Computed values

With DFT (r2SCAN), we obtain for the fcc Ir(111) / 2 atomic planes of rock-salt TiN(001) / fcc Ir(111) junction (listed from the bottom up, matched at 16:11:16 surface cells, strained by up to 2.4%, each crystal's close-packed rows turned from the last one's by 4° then 4°, the two leads twinned) (remark: an idealized interface) an areal Bader charge density of the bottom Ir of -2.9 e/nm², a Q_Bader/A of the TiN of 6.3 e/nm² and an areal Bader charge density of the top Ir of -3.4 e/nm².

With r2SCAN+rVV10, we obtain for the fcc Ir(111) / one sheet of graphene / fcc Ir(111) junction (listed from the bottom up, matched at 13:16:13 surface cells, strained by up to 0.2%, each crystal's close-packed rows turned from the last one's by 14° then 14°, the two leads aligned, taking the sheet's zigzag rows) (remark: an idealized interface; a layer is distorted or partly rebuilt; a lower structure may exist) an areal Bader charge density of the bottom Ir of 0.9 e/nm², a net Bader charge per area of the graphene of -1.8 e/nm² and an areal Bader charge density of the top Ir of 0.9 e/nm².